## Pt5In, (010) slab, thickness ≈ 12 Å
HSE06 results
computed VBM–CBM gap: 0.00 eV